Simulation summary

At the r2SCAN+rVV10 level, VTe2 (space group P63mc) shows a density of 6.393 g/cm³, a mean distance to the nearest neighbour of 2.719 Å, a lattice constant a of 3.668 Å, a lattice constant c of 13.65 Å and a mean distance from the V site to its 6 nearest neighbours of 2.719 Å. At the PBEsol level, hexagonal VNiSi (space group No. 189) (remark: not the ground state) shows a formation energy of -0.61 eV/atom. At the HSE06 level, RuTi2O6 (space group P312) (+1.5% biaxial strain in the (0001) plane) shows a net magnetic moment of 0.22 μB/atom. At the PBEsol level, Mg2Fe3In (space group R-3m) shows a lowest optical phonon at the zone centre (negative if imaginary) of 102.6 cm⁻¹.